First-principles data

According to optB88-vdW on rev-vdW-DF2 geometries, an ordered monolayer of the sulfonic acid C18H38O3S (R-SO3H → RSO3* + ½ H2, R = octadecyl) on clean Co(0001) single-crystal surface (molecular coverage 3.81 nm⁻², 1 per periodic cell) (remark: not checked against measurements; uncertain by about 0.2 μB) has a ΔM_spin of the FM slab upon adsorption of 0.0 μB per molecule.